{"compound": "α-cristobalite SiO₂(101) slab with 4.9 single Si–OH groups per square nanometer of surface", "system": "reaction O-H* + O-Mg(C5H5)* → (O)2Mg* + CpH (later ligand exchange; following O-H* + MgCp2 → O-Mg(C5H5)* + CpH; the grafted Mg is bonded to one O and one OH of the surface), 1.63 nm² cell", "method": "r2SCAN+rVV10", "zero-point correction to the activation barrier [eV]": -0.13}
{"compound": "bare InP(110)", "system": "reaction Te(C2H5)2(g) → TeC2H5* + C2H5* (dissociative adsorption; TeC2H5 goes to the In atom and C2H5 to the P atom) at two bonded surface atoms (bare In and bare P), 1.47 nm² cell", "method": "r2SCAN+rVV10", "zero-point energy correction to the activation barrier from the adsorbed state [eV]": -0.06, "ΔE_ZPE of the TS, referenced to infinitely separated reactants [eV]": -0.04, "zero-point energy correction to the adsorption energy before reaction [eV]": 0.02, "ZPE(product) − ZPE(separated reactants) [eV]": 0.02}
{"compound": "Si0.5Ge0.5(100)-(2×1), with one Cl on each dimer atom", "system": "etch step H(g) → H (on the site's neighbour Si), with none of the surface's bonds parted (the first reaction of H• near the Si-Si back bond of (*Si)2SiCl2; once the site has reacted with 1 Cl2), near the site: one Si that starts bonded to Si at 2.33, Si at 2.35, Si at 2.35 and Ge at 2.41 Å, 1.22 nm² cell", "method": "r2SCAN+rVV10", "remark": "includes the strain of a crowded layer; one random arrangement of the alloy; the saddle may be that of another motion", "ZPE correction to the activation energy from the adsorbed state [eV]": 0.01, "vibrational zero-point correction to the saddle-point energy relative to the infinitely separated reactants [eV]": 0.04}
{"compound": "amorphous HfF4", "system": "ligand transfer F* + SiBr4 → Br* + SiFBr3, which hands Br to a top Hf atom (originally bonded to 6 F), 1.39 nm² cell", "method": "r2SCAN+rVV10", "remark": "one site of one small amorphous model", "zero-point correction to the activation barrier from the adsorbed state [eV]": -0.01, "change in zero-point energy from the separated reactants to the transition state [eV]": 0.02, "zero-point correction to the adsorption energy before reaction [eV]": 0.02, "zero-point vibrational energy correction to the overall reaction energy, separated reactants to separated products [eV]": 0.02}
{"compound": "α-Al₂O₃(0001), hydroxylated, 15.3 bridging OH groups/nm²", "system": "reaction Fe(CO)5 → Fe(CO)4* + CO (neutral ligand's displacement), 1.37 nm² cell", "method": "r2SCAN+rVV10", "zero-point energy correction to the activation energy from the adsorbed state [eV]": -0.08, "ZPE contribution to the saddle-point energy relative to the separated reactants [eV]": -0.06, "zero-point energy correction to the adsorption energy before reaction [eV]": 0.02, "zero-point vibrational energy (ZPVE) correction to the reaction energy between separated reactants and separated products [eV]": -0.08}
{"compound": "Ge(111) with every top Ge atom bearing a single Br", "system": "etch step (*Ge)2GeBr2 + H2O(g) → (*Ge)GeBr2(OH) + *GeH (H2O breaking the Ge-Ge back bond; once the site has reacted with 1 Br2), 1.25 nm² cell", "method": "r2SCAN+rVV10", "remark": "an adsorbed atom starts beneath the surface; includes the strain of a crowded layer; other bonds change too; the saddle covers only a later part of the step", "ZPE(TS) − ZPE(IS), with IS the start of the reaction path [eV]": -0.13, "change in zero-point energy from the separated reactants to the transition state [eV]": -0.09}
{"compound": "bare InAs(110) facet", "system": "reaction Ti(NMe2)4 → Ti(NMe2)3* + NMe2* (dissociative adsorption), 1.57 nm² cell", "method": "r2SCAN+rVV10", "remark": "the saddle covers only a later part of the step", "zero-point energy correction to the activation energy from the adsorbed state [eV]": 0.00, "ZPE contribution to the saddle-point energy relative to the separated reactants [eV]": 0.02}
{"compound": "H-covered Si(110) with one adatom bound to each topmost Si", "system": "etch step Br2(g) → Br (on a further Si) + Br (on the site's own Si), with the surface's Si-Si parted, and Si-H formed (the first reaction of Br2 near the Si-H end group's bond of (*Si)(*SiH)2SiH), 1.25 nm² cell", "method": "r2SCAN+rVV10", "ZPE correction to the activation energy from the adsorbed state [eV]": -0.04, "vibrational zero-point correction to the saddle-point energy relative to the infinitely separated reactants [eV]": -0.04, "ZPE correction to the reactant adsorption energy [eV]": 0, "ΔE_ZPE for forming the product from the separated reactants [eV]": -0.01}